Computed values

We ran r2SCAN+rVV10 on an O atom (in ClMoO2; bonded to Mo; accepting an H bond from N) of the adsorbed product of the step N-H* + MoO2Cl2 → N-MoO2Cl* + HCl on NH<sub>2</sub>/H-terminated GaN(10-10) (one NH<sub>2</sub> on each top-layer Ga, one H on each top-layer N) (coverage 1.01 per nm²) (remark: the product may have lower forms) and found that its bond length d(O-Mo) is 1.73 Å, its r(H···A) as hydrogen-bond acceptor from N–H is 1.81 Å and its z coordinate relative to the highest non-hydrogen atom of the slab without adsorbate is 0.6 Å.
When an O atom (bonded to 1 In, 1 Ga and 2 Zn at 1.83 to 2.32 Å) in amorphous InGaZnO4 (defect-free, quenched sample 4) is calculated with HSE06 on r2SCAN geometries (remark: such values missed their lab check; a learned potential made the glass), the ¹⁷O QCC (C_Q) is -2.95 MHz.
We ran rev-vdW-DF2 on a 3-atom W cluster on the bare α-MoO<sub>3</sub>(010) surface (lowest form found, unreacted with the surface) (remark: the same calculation in r2SCAN+rVV10 missed its lab check; may include a change of the surface itself; an atom lies within the surface; rests on an intact structure that is metastable against reacting with the surface) and found that its formation energy per atom relative to the bulk metal is 1.35 eV and its energy released per atom on forming the adsorbed cluster from free gas-phase atoms (positive if exothermic) is 7.39 eV.
We ran r2SCAN meta-GGA on a Ga atom (bonded to 4 O; 3.26 Å from the defect) at interstitial H (charge -1; as a hydroxyl; nearest metals Zn at 2.4 Å, Ga at 2.5 Å, Zn at 3.0 Å, In at 3.2 Å and Ga at 3.3 Å) in amorphous In-Ga-Zn-O (In:Ga:Zn = 4:2:3) (remark: not checked against measurements; a learned potential made the glass; it may ionize in a larger cell; metals trap two of the electrons, and in HSE06 such forms are almost never as stable as charge +1; includes a lasting rearrangement of the glass; without the cell's charged background, about 0.2 eV higher per unit of positive charge; with the core hole its sign may differ) and found that its initial-state chemical shift of the Ga 1s binding energy from its mean in the defect-free film is 0.20 eV and its Ga 1s binding energy shift in the initial-state approximation, relative to the same atom without the defect is 0.04 eV.
We ran RPBE on rescaled rev-vdW-DF2 geometries on Cu in place of one Ir atom 4.4 Å below the Ir(111) surface (remark: the same calculation in rev-vdW-DF2 missed its lab check on pure metals) and found that its substitution energy of Cu for Ir relative to bulk Cu and bulk Ir is 0.60 eV.
We ran r2SCAN+rVV10 on N_2O≡Si dangling bond near the Si(001)/Si<sub>2</sub>N<sub>2</sub>O interface (3.5 Å into the amorphous Si2N2O from interface 1, total charge 0, reaction: Si• + HCl → Si-Cl + H) (remark: one path at one site in one model; an end point may not be fully relaxed; the path dips below its start; not checked against measurements) and found that its E<sub>IS</sub> − E(DB⁰) − E(HCl, gas) is 0.67 eV.
When a neutral missing Si atom (VSi) in TiSi<sub>2</sub> [Fddd] (removed Si referred to the pure element) is calculated with PBEsol on rescaled r2SCAN geometries (remark: not checked against measurements), the E<sub>form</sub> is 2.92 eV.
We ran DD-PBE0 on HSE06 geometries on C substituting for O (CO) in ferroelectric orthorhombic HfO<sub>2</sub> (charge -1, spin 1/2, on the O site with 4 Hf at a mean 2.18 Å, about C1 symmetry, nucleus: Hf with 6 O at 2.09 to 2.31 Å and 1 C at 2.21 Å, 2.21 Å from the atom with the most spin) (remark: the electron may be partly the host's own) and found that its net spin within the atom's Voronoi cell is 0.041 electrons.
When mitrofanovite Pt3Te4 [R-3m] (r2SCAN structure) is calculated with DFT (PBEsol) (remark: without dispersion, so weakly bound layers or chains may lie too far apart), the ρ₀λ product along a (constant mean free path approximation) is 16.6 ×10⁻¹⁶ Ω m², the ρλ along the c axis at constant λ is 41.7 ×10⁻¹⁶ Ω m² and the ρ<sub>0λ</sub> from the directionally averaged conductivity in the constant-mean-free-path approximation is 20.8 ×10⁻¹⁶ Ω m².
We ran RPBE at r2SCAN's lattice on N on O's site next to interstitial H in bixbyite In2O3 [Ia-3] (charge 0, C1 symmetry) and found that its d(H···O) from the defect H to the closest acceptor it faces is 1.981 Å and its N–H bond length at the defect is 1.032 Å.
When the recoil ejection of Si(NH2) from the surface of β-Si<sub>3</sub>N<sub>4</sub>(10-10) with NH<sub>2</sub> and NH coverages of 4.5 and 4.5 nm⁻² (kick along the outward normal to the group Si(NH2) as a whole, which has 3 Si-N bonds to the surface and whose Si lies 2.23 Å below the highest atom, 1.32 nm² cell at 0 K, one trajectory after a recoil of 18.95 eV) is calculated with r2SCAN molecular dynamics, the increase in potential energy at t = 5.92 fs is 2.28 eV, the increase in potential energy at t = 11.97 fs is 6.07 eV, the increase in potential energy at t = 19.59 fs is 9.94 eV, the increase in potential energy at t = 29.4 fs is 12.27 eV, the increase in potential energy at t = 40.43 fs is 13.02 eV and the increase in potential energy at t = 52.43 fs is 12.86 eV.
When gaseous GeF3(OH) is calculated with PBE0-D3(BJ), the d(Ge-F), centre to ligand is 1.698 Å, the d(Ge-O), centre to ligand is 1.723 Å, the intrinsic atomic orbital charge on the central Ge is 1.95 e and the Bader partial charge on the Ge centre is 2.67 e.